Calculated properties

MgRuO4, (001) film, about 8 Å thick ({101} on the underlying tetragonal axes), with S for the outermost O
functional: hybrid DFT (HSE06)
remark: doubtful
ionization potential: 6.77 eV

SrCa2In2Ge in Cmcm, no. 63, neutral indium vacancy, 36-atom simulation cell
functional: DFT (r2SCAN)
density of states within about 0.4 eV of the Fermi energy: 0.454 states/eV per atom

Hf4Ti2CN5 in P3m1, no. 156, neutral nitrogen vacancy (site 1 of 5), 48-atom simulation cell
functional: mBEEF
density of states within about 0.4 eV of the Fermi energy: 0.319 states/eV per atom

Zr2TiS6 in P-3m1, no. 164, neutral zirconium vacancy, 36-atom cell, μ_i = μ_i(pure element)
functional: PET-OMat-S (machine-learned potential)
remark: doubtful: it includes the strain energy of another functional's geometry
defect formation energy: 8.87 eV

potassium bismuth sulfide (KBiS2) in P-3m1, no. 164, neutral bismuth vacancy, 36-atom simulation cell
functional: LAK
remark: doubtful
net spin magnetisation per cell: 2.931 μB

BaCaAg2Te2F2 in P4mm, no. 99
functional: hybrid DFT (HSE06)
cell volume per atom: 23.2 Å^3/atom

Sr2Pd4As3 in I-4m2
functional: DFT (PBEsol)
remark: without LO-TO splitting
maximum zone-center phonon frequency (no LO-TO splitting): 265 cm-1

V3GaO8 in P1, no. 1
functional: DFT (r2SCAN)
maximum site-projected spin moment: 0.768 μB

SrAgBi in R-3m, no. 166
functional: DFT (r2SCAN)
density of states within about 0.2 eV of the Fermi energy: 0.157 states/eV per atom

Ca3ZrPd4 in P4/mmm, no. 123
functional: DFT (r2SCAN)
calculated band gap E_g: 0.00 eV

VW4CN4 in P3m1, neutral W vacancy (site 4 of 4), 40-atom cell
functional: LAK
density of states within about 0.4 eV of the Fermi energy: 0.324 states/eV per atom

ordered Ge2.5Si4.5C in Pmm2, no. 25, neutral germanium vacancy (next to 2 C and 2 Si), 32-atom simulation cell
functional: DFT (r2SCAN)
density of states within about 0.4 eV of the Fermi energy: 0.121 states/eV per atom

LiMoS2 in P-1, no. 2, neutral sulfur-on-lithium antisite (site 2 of 2), 32-atom cell, μ_i = μ_i(pure element)
functional: r2SCAN+rVV10
defect formation energy: 3.55 eV

CoPt2Ni in Cm, no. 8, nickel-site gold (site 3 of 3), 1-in-12 replacement
functional: DFT (r2SCAN)
substitutional energy: 0.73 eV

CaZn2Si2 in I4/mmm, no. 139, (100)-oriented surface, t_film = 4.2 Å
functional: DFT-LDA
remark: doubtful
density of states within about 0.2 eV of the Fermi energy: 0.409 states/eV per atom

CsAcSSe in R3m, (11-20) surface, 8.9 Å film
functional: sX-LDA
calculated lowest direct bandgap: 2.723 eV